{"compound": "clean GaAs(111)B(2×2) slab", "system": "reaction HCl(g) → Cl* + H* (dissociative adsorption) at two atoms of one trimer (bare As and bare As), 1.66 nm² simulation cell", "method": "ωB97M-V//r2SCAN+rVV10", "remark": "not checked against measurements", "adsorption energy before reaction (negative if bound) [eV]": -0.28, "reaction energy (from the separated reactants to the product) [eV]": 1.21, "reaction energy (from the separated reactants to the product, at the best site found) [eV]": 1.21}
{"compound": "Ga vacancy decorated with 2 H atoms near the Al2SiO5/GaN(0001) interface", "system": "3.5 Å from the Al2SiO5/Ga-face GaN(0001) interface (interface 1), on the GaN side", "method": "hybrid DFT (HSE06)", "remark": "one site in one model; includes a wider rearrangement of the stack; a broken-symmetry spin state; not checked against measurements", "binding energy (positive if bound) relative to 2 free H atoms (charge +1 before and after) [eV]": 7.94}